With r2SCAN+rVV10, we obtain for a freestanding (111)-oriented ZrO2 thin film 3 cation layers thick, cut from the ferroelectric orthorhombic Pca2_1 phase (polar axis c, with 4 × (O replaced by 2 F) on each face per 46 Å² cell) (remark: not checked against measurements; includes the effect of the field from its faces' net charge; it may have no barrier to the lower form; only metastable) a surface excess stress per side of the slab, parallel to the 7.17 Å cell axis (negative if compressive) of -0.62 N/m, an excess stress per surface transverse to the 7.17 Å cell edge (positive values tensile) of -0.23 N/m and a magnitude of the excess shear stress per face along the 7.17 Å cell edge of 0.12 N/m.